Relaxed structures from a DFT study of these cases:
- an O vacancy with added H near the interface of amorphous HfO2 on amorphous SiO2 (model 2)
- an O vacancy near the interface of amorphous HfO2 on amorphous SiO2 (model 2)

They can include metastable forms and reference structures, such as a clean host or a free molecule. Learned potentials proposed many of the starting structures, and made any amorphous part.

A periodic cell (HHf40O150Si35, net moment 1 μB), relaxed in r2SCAN:
226
Lattice="11 0 0 0 11 0 0 0 24.807" pbc="T T T"
O 3.056 1.656 0.066
Hf 7.665 1.723 0.376
O 4.948 9.364 0.427
O 2.4 9.893 0.446
O 7.271 8.018 0.511
Hf 1.319 0.693 0.577
O 0.734 7.667 0.672
O 8.683 3.295 1.022
Hf 6.572 4.511 0.973
O 5.299 6.18 1.12
O 4.515 3.833 1.384
Hf 10.493 4.199 1.445
Hf 8.623 9.25 1.385
O 0.239 2.191 1.563
Hf 3.345 5.546 1.598
Hf 4.436 1.859 1.694
O 8.23 0.212 1.775
Hf 5.383 8.039 1.849
O 3.347 7.747 1.947
O 6.449 2.164 2.072
O 1.53 4.472 2.11
Hf 1.498 8.684 2.147
O 0.632 10.68 2.183
O 10.043 8.573 2.512
O 7.327 5.103 2.6
O 2.668 1.366 2.768
O 6.837 9.224 2.8
O 4.977 0.229 2.877
O 10.235 5.474 2.957
Hf 6.962 0.331 3.365
Hf 0.642 1.393 3.428
O 3.27 5.608 3.638
O 1.178 7.206 3.553
O 5.395 7.192 3.926
Hf 1.259 5.136 3.987
Hf 10.132 7.28 4.02
O 2.223 9.655 4.162
O 0.011 3.181 4.307
Hf 3.632 0.114 4.409
O 8.195 7.222 4.371
Hf 7.183 5.458 4.476
O 7.531 1.729 4.696
O 10.301 0.733 4.832
O 7.938 10.142 4.861
O 5.479 4.393 4.998
O 4.384 1.897 5.101
Hf 6.594 8.544 5.061
O 1.877 1.293 5.193
O 5.105 10.062 5.21
O 10.692 8.809 5.343
O 8.114 4.017 5.373
Hf 4.295 6.042 5.358
O 10.972 5.954 5.467
O 2.404 4.561 5.641
Hf 9.456 2.559 5.654
H 1.324 0.889 5.874
Hf 6.212 2.678 5.96
Hf 1.657 8.924 5.984
O 6.402 6.606 6.091
Hf 9.439 10.307 6.14
O 3.084 7.494 6.183
Hf 2.979 2.83 6.299
O 2.875 10.422 6.745
O 6.072 0.93 7.048
O 8.929 1.078 7.089
O 6.208 8.868 7.093
O 10.04 3.809 7.19
O 4.587 3.167 7.305
Hf 0.122 5.565 7.376
O 0.416 10.128 7.459
Hf 4.887 10.286 7.517
O 4.459 5.728 7.614
O 7.195 3.278 7.738
Hf 7.525 7.419 7.715
O 1.052 7.534 7.736
O 8.929 9.079 7.719
O 1.824 2.16 7.752
O 9.473 6.538 8.016
O 1.901 5.008 8.221
Hf 3.038 6.867 8.326
Hf 1.728 0.192 8.716
Hf 7.337 1.255 8.715
Hf 5.41 4.206 8.826
O 7.08 5.558 8.81
Hf 10.545 8.584 8.777
O 3.915 8.672 8.783
Hf 8.77 4.297 8.917
O 3.639 0.569 9.038
O 6.093 10.632 9.128
Hf 1.547 3.422 9.499
O 10.763 4.626 9.471
O 7.144 8.098 9.529
O 8.879 2.435 9.637
O 5.927 2.393 9.719
O 0.583 1.552 9.784
O 3.551 3.497 9.969
O 1.71 9.581 10.056
O 10.282 10.042 10.201
O 8.072 0.164 10.389
O 2.954 6.755 10.379
O 10.775 7.435 10.435
O 5.218 5.372 10.487
Hf 4.459 1.392 10.78
O 8.704 5.387 10.78
Hf 3.528 8.717 10.843
Hf 6.586 9.622 10.792
Hf 9.87 1.009 10.854
Hf 6.879 6.499 10.919
O 1.513 4.507 11.249
O 4.607 10.375 11.21
O 5.35 7.992 11.299
Hf 10.66 5.448 11.398
Hf 3.502 5.033 11.601
O 2.724 1.685 11.777
O 7.975 8.098 11.813
Hf 0.272 9.019 11.756
O 10.027 3.353 11.928
O 5.969 1.291 12.143
O 0.414 0.402 12.238
O 2.179 9.013 12.634
O 8.664 1.353 12.713
O 4.786 3.97 12.753
O 6.572 5.929 12.806
O 0.356 7.068 12.754
Si 1.679 1.201 12.91
O 7.246 10.151 12.888
O 7.49 3.551 13.038
Si 7.128 0.786 13.065
Si 8.966 2.964 13.07
O 9.827 9.407 13.069
O 2.777 6.008 13.233
Si 8.324 8.883 13.159
Si 6.181 4.494 13.385
O 0.36 4.923 13.733
O 1.198 2.438 13.845
Si 1.321 6.272 13.825
O 2.454 0.227 13.959
Si 2.367 9.644 14.152
O 9.7 3.083 14.512
O 7.943 8.146 14.525
O 6.916 1.089 14.621
Si 0.266 3.518 14.565
O 3.721 8.997 14.709
O 6.123 4.478 15.009
O 1.13 9.338 15.173
O 1.332 6.819 15.358
O 8.374 5.774 15.67
Si 8.507 7.396 15.84
O 5.941 9.903 15.761
Si 6.093 0.495 15.865
O 4.601 1.132 15.978
O 10.023 7.87 16.007
Si 4.638 8.978 16.023
O 0.728 3.884 16.061
Si 0.61 8.089 16.088
Si 7.18 4.775 16.183
O 5.141 7.484 16.309
O 7.724 3.395 16.822
O 2.638 2.475 17.039
O 7.617 7.801 17.14
O 6.912 0.911 17.192
Si 4.085 1.864 17.338
O 3.8 9.508 17.298
Si 1.357 3.356 17.443
O 6.411 5.497 17.411
Si 6.189 7.079 17.479
O 0.918 8.291 17.669
Si 6.84 2.429 17.77
O 5.27 2.888 17.769
O 0.163 2.565 18.226
O 1.896 4.5 18.474
O 3.933 0.812 18.556
Si 3.598 10.253 18.72
O 5.578 7.472 18.887
Si 0.821 9.077 19.101
O 7.426 2.385 19.249
O 2.085 10.06 19.192
O 10.541 10.065 19.255
O 9.581 4.291 19.55
Si 10.574 2.995 19.68
O 4.559 9.662 19.865
Si 2.039 4.388 20.099
O 8.126 10.899 20.069
Si 5.209 8.247 20.238
Si 8.132 1.48 20.37
O 9.723 1.842 20.402
O 0.798 8.086 20.38
O 9.004 8.426 20.396
Si 9.417 9.973 20.417
O 7.808 6.173 20.532
O 0.867 3.366 20.595
O 3.488 3.845 20.557
Si 9.036 5.149 20.82
O 1.825 5.808 20.787
O 4.247 7.315 21.131
O 6.543 8.512 21.081
Si 7.889 7.646 21.228
O 10.262 6.06 21.286
Si 0.684 6.796 21.347
O 5.937 4.072 21.617
O 7.351 1.852 21.731
Si 4.357 3.948 21.917
O 9.902 10.316 21.919
O 8.543 4.153 22
Si 7.184 3.348 22.354
O 4.159 2.499 22.678
O 3.948 5.298 22.738
Si 4.3 6.907 22.702
O 8.239 7.564 22.812
O 0.901 7.095 22.909
O 3.845 10.762 23.225
O 5.778 7.051 23.307
O 3.442 8.085 23.458
Si 9.868 10.774 23.464
Si 4.188 1.271 23.714
O 0.307 0.453 23.784
O 8.731 0.87 23.8
O 6.857 3.196 23.937
Si 7.24 7.054 23.983
Si 3.668 9.475 24.276
Si 0.942 6.472 24.417
O 7.614 5.61 24.52
O 9.582 9.584 24.53
O 5.461 1.209 24.742
O 10.836 5.293 24.682
O 2.391 5.83 24.728

A periodic cell (HHf40O150Si35, charge -1), relaxed in r2SCAN:
226
Lattice="11 0 0 0 11 0 0 0 24.807" pbc="T T T"
Hf 7.833 1.786 0.239
O 7.254 8.062 0.439
O 2.436 9.849 0.412
O 4.98 9.441 0.492
O 0.765 7.63 0.714
Hf 1.542 0.735 0.768
O 8.902 3.296 0.926
Hf 6.695 4.517 1.074
O 5.374 6.166 1.137
Hf 8.639 9.286 1.242
O 4.567 3.83 1.434
Hf 10.648 4.15 1.449
O 8.265 0.238 1.64
Hf 4.721 1.841 1.552
Hf 3.426 5.528 1.649
O 0.378 2.147 1.775
O 6.663 2.477 1.825
Hf 5.463 8.041 1.835
O 3.424 7.753 1.954
O 1.635 4.459 2.159
Hf 1.607 8.663 2.158
O 0.694 10.595 2.255
O 3.022 1.016 2.383
O 9.824 8.489 2.512
O 7.456 5.276 2.659
O 6.873 9.232 2.849
O 5.416 0.538 3.04
O 10.307 5.406 2.965
Hf 7.393 0.368 3.499
Hf 0.39 1.196 3.641
O 1.123 7.237 3.571
O 3.248 5.713 3.68
O 5.421 7.197 3.879
Hf 1.273 5.179 4.005
Hf 10.049 7.234 4.017
O 2.344 9.634 4.118
Hf 3.674 0.243 4.179
O 9.534 0.797 4.289
O 10.913 3.062 4.504
Hf 7.075 5.581 4.521
O 7.37 1.951 4.736
O 2.019 1.421 4.783
O 8.191 7.293 4.825
O 5.418 4.452 5.013
Hf 6.388 8.635 5.027
O 7.826 10.109 5.041
O 4.378 1.87 5.154
O 10.651 8.729 5.297
O 4.882 9.97 5.26
O 8.095 4.248 5.448
H 0.375 10.964 5.413
O 10.94 5.911 5.47
Hf 4.181 6.035 5.46
Hf 9.267 2.672 5.635
O 2.404 4.545 5.64
Hf 1.596 9.049 5.883
Hf 6.023 2.709 6.009
O 6.164 6.707 6.141
Hf 9.582 10.4 6.072
Hf 2.782 2.704 6.193
O 2.97 7.537 6.21
O 2.725 10.459 6.882
O 8.957 1.1 7.024
O 5.992 0.912 7.07
O 6.25 8.936 7.074
O 9.912 3.828 7.249
O 4.391 3.168 7.298
Hf 0.014 5.563 7.383
O 8.851 8.985 7.471
Hf 4.788 10.277 7.516
O 0.259 10.047 7.574
O 4.314 5.726 7.657
Hf 7.424 7.385 7.722
O 1.726 2.139 7.758
O 7.09 3.258 7.753
O 0.916 7.508 7.781
O 9.352 6.52 8.053
O 1.785 5.011 8.221
Hf 2.889 6.891 8.335
Hf 1.661 0.17 8.672
Hf 7.25 1.236 8.712
Hf 10.365 8.532 8.72
Hf 5.261 4.17 8.82
O 6.962 5.554 8.785
O 3.867 8.658 8.787
Hf 8.67 4.276 8.927
O 3.58 0.552 9.068
O 6.012 10.601 9.138
Hf 1.458 3.41 9.476
O 10.67 4.603 9.492
O 7.166 8.085 9.514
O 8.788 2.409 9.648
O 5.839 2.361 9.715
O 0.497 1.548 9.783
O 3.468 3.486 9.973
O 1.694 9.616 10.121
O 10.205 9.996 10.187
O 8.008 0.129 10.368
O 2.882 6.754 10.397
O 10.703 7.411 10.43
O 5.147 5.336 10.502
Hf 9.822 0.965 10.83
Hf 4.39 1.355 10.788
O 8.612 5.38 10.776
Hf 3.471 8.714 10.842
Hf 6.537 9.608 10.796
Hf 6.804 6.472 10.921
O 1.443 4.499 11.245
O 5.314 7.97 11.255
O 4.57 10.35 11.257
Hf 10.587 5.438 11.387
Hf 3.43 5.009 11.602
Hf 0.24 8.98 11.708
O 2.673 1.674 11.79
O 7.909 8.071 11.822
O 9.964 3.391 11.944
O 5.929 1.279 12.14
O 0.352 0.395 12.232
O 8.627 1.351 12.69
O 2.136 8.968 12.656
O 4.72 3.952 12.774
O 6.508 5.908 12.81
O 0.309 7.042 12.753
Si 1.62 1.179 12.906
O 7.219 10.142 12.883
Si 7.097 0.778 13.049
O 9.799 9.385 13.04
Si 8.917 2.959 13.073
O 7.434 3.532 13.059
Si 8.298 8.87 13.147
O 2.732 5.983 13.243
Si 6.119 4.473 13.393
O 1.146 2.412 13.85
O 0.317 4.905 13.768
Si 1.274 6.252 13.825
O 2.399 0.203 13.954
Si 2.327 9.621 14.155
O 9.655 3.058 14.519
O 7.94 8.148 14.53
O 6.907 1.083 14.61
Si 0.223 3.494 14.574
O 3.69 8.996 14.725
O 6.083 4.468 15.022
O 1.103 9.327 15.198
O 1.304 6.804 15.36
O 8.347 5.769 15.661
O 5.938 9.89 15.737
Si 8.493 7.389 15.842
Si 6.101 0.48 15.857
O 4.616 1.125 15.995
O 10.008 7.853 16.045
Si 4.634 8.97 16.018
O 0.711 3.834 16.07
Si 0.597 8.07 16.104
Si 7.16 4.763 16.178
O 5.131 7.474 16.309
O 7.731 3.389 16.807
O 2.679 2.482 17.058
O 7.602 7.792 17.142
O 6.941 0.885 17.176
O 3.837 9.508 17.313
Si 4.119 1.858 17.361
Si 1.38 3.344 17.444
O 6.401 5.484 17.414
Si 6.178 7.066 17.482
O 0.938 8.267 17.681
Si 6.887 2.399 17.767
O 5.318 2.863 17.797
O 0.215 2.54 18.256
O 1.908 4.518 18.447
O 3.972 0.807 18.579
Si 3.639 10.246 18.736
O 5.577 7.458 18.894
Si 0.863 9.074 19.102
O 7.522 2.341 19.223
O 2.122 10.062 19.185
O 10.587 10.067 19.24
O 9.662 4.323 19.529
Si 10.639 3.018 19.699
O 4.59 9.648 19.884
Si 2.096 4.414 20.069
O 8.233 10.914 20.206
Si 5.245 8.231 20.257
Si 8.203 1.506 20.414
O 0.864 8.109 20.4
O 9.785 1.893 20.453
O 3.553 3.859 20.486
O 7.911 6.231 20.468
O 9.109 8.483 20.513
Si 9.56 10.017 20.494
O 0.936 3.399 20.599
O 1.9 5.839 20.748
Si 9.12 5.196 20.79
O 6.595 8.507 21.071
O 4.299 7.296 21.157
Si 7.955 7.669 21.24
O 10.351 6.075 21.294
Si 0.772 6.812 21.363
O 5.989 4.15 21.562
O 7.373 1.926 21.725
Si 4.415 3.933 21.856
O 10.22 10.387 21.917
O 8.592 4.215 21.961
Si 7.226 3.433 22.325
O 4.291 2.44 22.535
O 3.945 5.246 22.709
Si 4.357 6.844 22.719
O 8.284 7.525 22.817
O 1.019 7.08 22.925
O 3.946 10.713 23.184
O 5.86 6.883 23.279
O 3.578 8.052 23.502
Si 10.108 10.845 23.474
Si 4.303 1.24 23.619
O 8.924 0.923 23.676
O 0.488 0.53 23.941
O 6.935 3.296 23.905
Si 7.301 6.993 23.991
Si 3.733 9.475 24.285
Si 1.042 6.46 24.445
O 9.712 9.61 24.462
O 5.636 1.18 24.592
O 7.774 5.627 24.618
O 10.991 5.234 24.668
O 3.213 1.687 24.759
O 2.509 5.858 24.77

A periodic cell (HHf40O150Si35, net moment 1 μB), relaxed in r2SCAN:
226
Lattice="11 0 0 0 11 0 0 0 24.807" pbc="T T T"
O 3.124 1.674 0.013
Hf 7.724 1.768 0.314
O 4.97 9.379 0.431
O 7.256 8.027 0.483
O 2.434 9.891 0.452
Hf 1.407 0.727 0.671
O 0.752 7.667 0.706
O 8.725 3.334 1.036
Hf 6.645 4.508 1.083
O 5.329 6.165 1.142
Hf 8.618 9.27 1.294
O 4.543 3.84 1.43
Hf 10.54 4.198 1.475
Hf 4.522 1.861 1.629
O 0.295 2.21 1.635
Hf 3.372 5.545 1.623
O 8.242 0.228 1.717
Hf 5.412 8.033 1.829
O 6.527 2.278 2
O 3.378 7.753 1.953
O 1.557 4.498 2.15
Hf 1.556 8.7 2.158
O 0.65 10.655 2.225
O 9.902 8.514 2.495
O 2.745 1.242 2.583
O 7.402 5.279 2.657
O 6.845 9.223 2.826
O 5.118 0.301 2.889
O 10.252 5.484 2.993
Hf 7.075 0.372 3.356
Hf 0.681 1.38 3.533
O 1.158 7.265 3.61
O 3.261 5.663 3.66
O 5.424 7.202 3.902
Hf 1.264 5.168 4.021
Hf 10.105 7.299 4.027
O 2.287 9.653 4.146
Hf 3.624 0.192 4.305
O 0.034 3.197 4.363
Hf 7.188 5.541 4.545
O 7.587 1.794 4.67
O 10.214 0.758 4.771
O 8.239 7.309 4.806
O 4.502 1.997 4.932
O 7.872 10.156 4.917
O 2.004 1.314 5.049
O 5.519 4.441 4.98
Hf 6.462 8.609 5.011
O 4.947 9.971 5.229
O 10.682 8.88 5.262
O 8.106 4.073 5.415
Hf 4.252 6.002 5.407
O 10.973 5.975 5.495
Hf 9.459 2.596 5.646
O 2.434 4.536 5.639
Hf 6.231 2.716 5.944
Hf 1.627 8.902 5.923
O 6.258 6.668 6.133
Hf 9.468 10.372 6.137
Hf 2.913 2.732 6.224
O 3.035 7.458 6.186
H 4.113 0.907 6.352
O 2.733 10.241 6.945
O 6.093 0.915 7.003
O 6.313 8.929 7.035
O 8.924 1.106 7.089
O 4.565 3.148 7.224
O 10.011 3.806 7.213
Hf 0.069 5.563 7.401
O 8.876 8.95 7.53
O 0.256 10.121 7.477
Hf 4.837 10.267 7.521
O 4.383 5.694 7.632
O 0.986 7.541 7.736
O 1.835 2.16 7.772
O 7.16 3.277 7.755
Hf 7.452 7.364 7.75
O 9.391 6.495 8.048
O 1.838 5.023 8.233
Hf 2.977 6.863 8.328
Hf 1.689 0.157 8.652
Hf 7.303 1.245 8.704
Hf 10.451 8.557 8.732
Hf 5.332 4.162 8.806
O 7.013 5.547 8.8
O 3.969 8.614 8.788
Hf 8.722 4.285 8.935
O 3.618 0.529 9.031
O 6.064 10.61 9.11
Hf 1.504 3.395 9.482
O 10.717 4.6 9.484
O 7.129 8.078 9.516
O 5.875 2.357 9.695
O 8.827 2.421 9.655
O 0.523 1.54 9.754
O 3.518 3.475 9.945
O 1.707 9.573 10.037
O 10.242 10.004 10.171
O 8.045 0.13 10.361
O 2.916 6.743 10.383
O 10.745 7.413 10.406
O 5.181 5.338 10.486
Hf 9.848 0.977 10.831
Hf 4.417 1.363 10.764
O 8.655 5.38 10.778
Hf 3.505 8.697 10.833
Hf 6.553 9.616 10.792
Hf 6.828 6.471 10.939
O 1.484 4.485 11.243
O 4.588 10.353 11.214
O 5.332 7.973 11.295
Hf 10.629 5.423 11.397
Hf 3.467 5.006 11.598
Hf 0.258 8.983 11.713
O 2.688 1.677 11.758
O 7.935 8.082 11.803
O 9.993 3.373 11.934
O 5.951 1.27 12.113
O 0.383 0.39 12.213
O 2.156 8.988 12.624
O 8.644 1.347 12.691
O 0.338 7.045 12.734
O 4.748 3.943 12.759
O 6.528 5.904 12.817
Si 1.646 1.186 12.892
O 7.235 10.144 12.873
Si 7.108 0.78 13.045
O 7.456 3.531 13.04
O 9.815 9.383 13.03
Si 8.938 2.956 13.067
Si 8.31 8.871 13.141
O 2.757 5.989 13.228
Si 6.142 4.464 13.394
O 0.34 4.909 13.737
O 1.165 2.418 13.833
Si 1.3 6.257 13.816
O 2.427 0.21 13.934
Si 2.342 9.628 14.139
O 9.675 3.068 14.509
O 7.94 8.143 14.514
O 6.894 1.088 14.6
Si 0.243 3.501 14.562
O 3.698 8.991 14.705
O 6.096 4.453 15.018
O 1.109 9.329 15.167
O 1.317 6.811 15.346
O 8.349 5.768 15.655
O 5.928 9.899 15.737
Si 8.494 7.388 15.831
Si 6.083 0.49 15.85
O 4.595 1.13 15.977
O 10.012 7.854 16.009
Si 4.627 8.974 16.012
O 0.718 3.861 16.055
Si 0.598 8.078 16.085
Si 7.163 4.765 16.181
O 5.131 7.481 16.303
O 7.723 3.393 16.822
O 2.645 2.478 17.046
O 7.605 7.796 17.13
O 6.916 0.901 17.172
Si 4.088 1.86 17.342
O 3.807 9.506 17.296
Si 1.357 3.353 17.44
O 6.398 5.493 17.407
Si 6.178 7.075 17.474
O 0.916 8.28 17.665
Si 6.849 2.414 17.765
O 5.28 2.876 17.773
O 0.172 2.559 18.231
O 1.89 4.51 18.461
O 3.94 0.807 18.559
Si 3.607 10.247 18.72
O 5.578 7.47 18.886
Si 0.83 9.07 19.096
O 7.443 2.361 19.24
O 2.092 10.054 19.183
O 10.549 10.058 19.243
O 9.6 4.304 19.541
Si 10.589 3.006 19.682
O 4.564 9.655 19.868
Si 2.052 4.399 20.085
O 8.157 10.904 20.127
Si 5.218 8.24 20.242
Si 8.148 1.491 20.387
O 9.735 1.863 20.416
O 0.817 8.092 20.386
Si 9.468 9.997 20.449
O 3.505 3.85 20.526
O 7.842 6.198 20.501
O 9.045 8.454 20.472
O 0.883 3.379 20.592
Si 9.061 5.169 20.807
O 1.847 5.817 20.78
O 4.261 7.306 21.137
O 6.554 8.506 21.083
Si 7.906 7.651 21.24
O 10.289 6.064 21.29
Si 0.709 6.802 21.357
O 5.951 4.113 21.602
O 7.355 1.886 21.735
Si 4.371 3.946 21.889
O 10.034 10.378 21.912
O 8.554 4.185 21.99
Si 7.193 3.388 22.347
O 4.215 2.474 22.616
O 3.927 5.277 22.724
Si 4.304 6.881 22.704
O 8.24 7.522 22.822
O 0.929 7.089 22.924
O 3.886 10.744 23.204
O 5.787 6.98 23.308
O 3.474 8.075 23.469
Si 9.978 10.823 23.462
Si 4.238 1.259 23.668
O 8.835 0.925 23.771
O 0.399 0.483 23.855
O 6.885 3.239 23.932
Si 7.243 7.009 23.991
Si 3.693 9.475 24.272
Si 0.971 6.479 24.44
O 9.628 9.603 24.48
O 7.651 5.601 24.584
O 5.53 1.201 24.687
O 10.879 5.289 24.708
O 2.426 5.845 24.753

A periodic cell (HHf40O150Si35, net moment 1 μB), relaxed in r2SCAN:
226
Lattice="11 0 0 0 11 0 0 0 24.807" pbc="T T T"
Hf 7.752 1.763 0.292
O 4.981 9.357 0.422
O 2.444 9.843 0.409
O 7.26 8.023 0.493
Hf 1.429 0.685 0.578
O 0.744 7.627 0.712
O 8.737 3.313 1.064
Hf 6.67 4.482 1.142
O 5.366 6.149 1.205
Hf 8.627 9.265 1.305
O 4.552 3.817 1.416
O 0.349 2.179 1.512
Hf 10.564 4.159 1.514
Hf 4.529 1.836 1.57
Hf 3.391 5.53 1.624
O 8.25 0.227 1.706
Hf 5.413 8.033 1.845
O 3.377 7.743 1.943
O 6.529 2.256 1.967
Hf 1.55 8.681 2.14
O 0.658 10.636 2.144
O 1.587 4.505 2.155
O 2.76 1.22 2.53
O 9.925 8.532 2.509
O 7.376 5.166 2.78
O 6.843 9.233 2.828
O 5.115 0.307 2.871
O 10.269 5.538 2.961
Hf 7.069 0.402 3.334
Hf 0.699 1.359 3.426
O 1.177 7.269 3.636
O 3.288 5.665 3.66
O 5.382 7.259 3.93
Hf 1.266 5.192 4.014
Hf 10.113 7.304 4.046
O 10.97 3.186 4.072
O 2.257 9.678 4.136
Hf 3.612 0.2 4.274
O 7.527 1.866 4.63
O 10.234 0.742 4.699
Hf 7.259 5.507 4.663
O 8.23 7.334 4.783
O 7.86 10.198 4.906
O 1.991 1.38 4.981
O 4.489 1.908 5.04
Hf 6.458 8.634 5.009
O 5.565 4.438 5.094
O 4.945 10.018 5.239
O 10.692 8.883 5.279
Hf 4.271 6.038 5.399
Hf 9.543 2.572 5.538
O 10.921 5.93 5.5
O 8.282 4.134 5.572
O 2.464 4.538 5.613
Hf 1.635 8.946 5.937
Hf 6.212 2.649 5.998
Hf 9.457 10.395 6.117
Hf 2.962 2.754 6.152
O 6.279 6.7 6.154
O 3.055 7.496 6.188
O 10.706 3.411 6.928
O 2.777 10.395 6.857
O 6.05 0.895 7.046
O 8.899 1.134 7.016
O 6.284 8.959 7.045
H 0.771 2.546 7.33
O 4.514 3.097 7.295
Hf 10.931 5.425 7.417
O 8.832 9.058 7.543
O 0.296 10.106 7.454
Hf 4.815 10.26 7.527
O 4.346 5.683 7.626
O 1.702 2.166 7.667
O 0.977 7.528 7.71
O 7.118 3.297 7.806
Hf 7.44 7.426 7.788
O 9.4 6.677 8.091
O 1.767 5.006 8.265
Hf 2.91 6.839 8.308
Hf 1.658 0.113 8.694
Hf 7.272 1.248 8.73
Hf 10.436 8.508 8.683
Hf 5.309 4.187 8.814
O 6.974 5.612 8.821
O 3.897 8.631 8.78
O 3.551 0.617 9.009
Hf 8.614 4.312 9.07
O 5.981 10.651 9.164
O 10.642 4.568 9.504
O 7.062 8.135 9.544
O 8.847 2.366 9.616
Hf 1.478 3.44 9.572
O 0.538 1.548 9.731
O 5.855 2.373 9.726
O 3.489 3.505 9.96
O 1.703 9.588 10.065
O 10.25 10.015 10.134
O 8.017 0.108 10.371
O 2.897 6.73 10.373
O 10.754 7.429 10.415
O 5.164 5.345 10.512
Hf 9.829 0.95 10.805
Hf 4.388 1.366 10.758
O 8.63 5.486 10.845
Hf 3.47 8.675 10.84
Hf 6.5 9.658 10.838
Hf 6.784 6.518 10.967
O 4.502 10.362 11.22
O 1.457 4.522 11.271
O 5.293 7.995 11.341
Hf 10.596 5.475 11.416
Hf 3.463 5.019 11.62
Hf 0.237 9.002 11.705
O 2.659 1.72 11.756
O 7.9 8.118 11.819
O 9.955 3.43 11.925
O 5.938 1.231 12.096
O 0.371 0.4 12.193
O 2.128 8.986 12.635
O 8.63 1.369 12.676
O 4.725 3.947 12.787
O 6.486 5.925 12.841
O 0.305 7.065 12.758
Si 1.624 1.198 12.885
O 7.221 10.164 12.915
O 7.425 3.54 13.024
O 9.799 9.414 13.022
Si 7.098 0.801 13.054
Si 8.915 2.98 13.055
O 2.739 6.02 13.229
Si 8.299 8.894 13.155
Si 6.122 4.476 13.41
O 1.127 2.423 13.825
O 0.329 4.923 13.751
Si 1.283 6.275 13.827
O 2.407 0.219 13.921
Si 2.327 9.638 14.143
O 9.648 3.089 14.5
O 7.95 8.149 14.523
O 6.867 1.132 14.601
Si 0.219 3.51 14.564
O 3.686 9.013 14.717
O 6.098 4.45 15.033
O 1.102 9.341 15.184
O 1.316 6.821 15.357
O 8.348 5.774 15.666
O 5.923 9.917 15.73
Si 8.498 7.394 15.842
Si 6.072 0.508 15.853
O 4.579 1.132 15.996
O 10.014 7.859 16.025
Si 4.623 8.992 16.018
O 0.705 3.846 16.058
Si 0.599 8.085 16.101
Si 7.161 4.774 16.196
O 5.132 7.498 16.304
O 7.719 3.405 16.846
O 2.631 2.461 17.073
O 7.607 7.808 17.135
O 6.912 0.913 17.171
O 3.815 9.511 17.316
Si 4.08 1.854 17.369
Si 1.341 3.341 17.447
O 6.39 5.508 17.414
Si 6.178 7.092 17.477
O 0.926 8.268 17.679
Si 6.841 2.42 17.78
O 5.27 2.878 17.788
O 0.155 2.546 18.234
O 1.867 4.505 18.462
O 3.951 0.798 18.587
Si 3.598 10.24 18.745
O 5.591 7.496 18.891
Si 0.823 9.062 19.108
O 10.525 10.028 19.234
O 2.073 10.065 19.184
O 7.43 2.357 19.255
O 9.588 4.288 19.544
Si 10.577 2.99 19.688
O 4.522 9.625 19.909
Si 2.042 4.387 20.084
O 8.134 10.89 20.105
Si 5.211 8.221 20.265
Si 8.139 1.474 20.391
O 9.727 1.842 20.416
O 0.819 8.088 20.404
Si 9.433 9.966 20.428
O 3.499 3.829 20.505
O 7.821 6.175 20.515
O 9.006 8.425 20.453
O 0.874 3.366 20.593
Si 9.052 5.157 20.809
O 1.842 5.804 20.783
O 4.289 7.232 21.139
O 6.536 8.491 21.126
O 10.28 6.061 21.276
Si 7.887 7.626 21.258
Si 0.706 6.788 21.365
O 5.958 4.086 21.582
O 7.359 1.864 21.748
Si 4.378 3.902 21.862
O 9.988 10.334 21.894
O 8.558 4.171 21.995
Si 7.196 3.373 22.347
O 4.242 2.412 22.554
O 3.927 5.214 22.721
Si 4.327 6.813 22.709
O 8.239 7.484 22.837
O 0.921 7.054 22.935
O 3.919 10.688 23.169
O 5.805 6.88 23.337
Si 9.981 10.792 23.438
O 3.508 8.024 23.453
Si 4.276 1.206 23.617
O 0.432 0.415 23.766
O 8.881 0.933 23.761
O 6.899 3.245 23.934
Si 7.26 6.972 24.026
Si 3.715 9.43 24.248
Si 0.977 6.436 24.45
O 9.62 9.594 24.477
O 5.562 1.168 24.641
O 10.907 5.232 24.728
O 7.7 5.595 24.673
O 3.154 1.633 24.758
O 2.449 5.834 24.751
